DFT results

We ran r²SCAN+U on V<sub>2</sub>Ca<sub>3</sub>O<sub>7</sub> (Cmc2<sub>1</sub>, #36) and found that its ΔE<sub>f</sub> is -2.99 eV/atom.
When Hf3N4 (Cmcm) is calculated with r²SCAN, the rigidity modulus is 137 GPa and the modulus of elasticity in tension is 347 GPa.
When Pb<sub>2</sub>GaSb (I-42d, #122) is calculated with r²SCAN+rVV10, the magnetization M is 0.00 μ_B/atom.
When Cd<sub>3</sub>AuPd<sub>4</sub> (Pmmm, #47) is calculated with r²SCAN, the D<sub>calc</sub> is 11.93 g/cm³, the energy above the lowest-energy combination of other phases is -5 meV/atom, the E<sub>coh</sub> is 3.29 eV/atom and the density of states at the Fermi level is 0.24 per eV per atom.
When InGe<sub>2</sub>Bi (I-42d, #122) (compare: elements) is calculated with RPBE, the RPBE equilibrium volume is 33.34 Å3/atom and the RPBE formation energy is 0.143 eV/atom.
When trirutile lithium hexafluorogermanate is calculated with r²SCAN, the electron Fröhlich coupling constant α is 4.19, the large-polaron binding energy E<sub>p</sub> (electrons) is 307.2 meV, the Fröhlich polaron mass for electrons is 2.303 m₀, the dimensionless Fröhlich parameter α (holes) is 8.78, the high-frequency relative permittivity used in polaron modelling is 2.06 and the static dielectric constant ε<sub>0</sub> in the Fröhlich polaron model is 6.1.
When the (111) facet of SnHf<sub>2</sub> (I4/mcm, #140) is calculated with r²SCAN, the work function is 3.73 eV.
We ran HSE06 on In31CrO32 (I4mm) and found that its calculated band gap E<sub>g</sub> is 1.74 eV.